DFT results

[r2SCAN+rVV10] Si28B24N54C8H10 model of amorphous SiBCN with 8 at.% hydrogen, reaction B-C + CH3OH → B-OCH3 + H-C of one molecule with one B-C bond, at one 1.53 Å bond picked for a low transition state, with the attacked B bonded to 2 N and 1 C, and the leaving C to 2 B and 2 Si at angles of 86°, 113° and 129° to the bond, in the product (remark: the glass is a bond-switching model): Bader charge on the attacked B atom = 2.30 e, Bader charge on the leaving C atom = -2.00 e, AIM charge on the oxygen atom from the reactant molecule = -1.37 e, q_Bader(transferred H) = -0.02 e
[r2SCAN+rVV10] amorphous sp²-BN, reaction B-N + H2S → B-SH + H-N of one molecule with one B-N bond, post-reaction structure, one 1.41 Å bond selected for a low transition state, 3 N on the attacked B, 3 B on the leaving N, angles to that bond at N of 112° and 123° (remark: the glass is a bond-switching model; other bonds change too; the attacked bond doesn't fully break): Bader charge on the attacked B atom = 2.12 e, Bader charge on the leaving N atom = -1.95 e, AIM charge on the sulfur atom from the reactant molecule = -0.51 e, q_Bader(transferred H) = 0.41 e